First-principles data

aluminum (111) surface, bare before adsorption, with 3.6 × 10¹⁴ S atoms/cm² adsorbed, 0.83 nm^2 surface supercell by r2SCAN+rVV10 (remark: this method missed its lab check on level shifts) => vacuum level relative to the Fermi level 4.57 eV, modification-induced work function change, ΔΦ 0.38 eV
reaction Ir(C2H4)2(acac)(g) + 0.05072 (CH3)3CNH2(g) → Ir(s) + 19/23 Hacac(g) + 0.2246 CH3CCH(g) + 2 C2H4(g) + 0.05072 HCN(g) + 8/23 CO(g), Hacac: acetylacetone (enol), acac: acetylacetonate by rev-vdW-DF2 (remark: this method missed its lab check, putting depositions too far uphill) => ΔE_rxn (electronic) 0.64 eV, ΔG_rxn (200 °C, each gas at 1 bar) -1.42 eV, ΔG_rxn (300 °C, each gas at 1 bar) -1.81 eV, ΔG_rxn (400 °C, each gas at 1 bar) -2.19 eV
fluorite-type NbH2 (Fm-3m), r2SCAN structure by HSE => ρ₀ × λ, isotropic constant electron mean free path 8.06 ×10⁻¹⁶ Ω m²
amorphous In-Ga-Zn oxide (In:Ga:Zn = 3:1:2), O atom (bonded to 3 In and 1 Zn; to 3 In and 1 Ga without the defect; 1.74 Å from the defect) at an O vacancy (charge +2; the missing O was bonded to 3 In and 1 Zn; nearest metals Zn at 1.9 Å, In at 1.9 Å, In at 2.6 Å, In at 2.9 Å and In at 3.0 Å) by r²SCAN (remark: such values missed their lab check; a learned potential made the glass) => ¹⁷O quadrupolar coupling constant C_Q -1.99 MHz, quadrupole asymmetry parameter η 0.25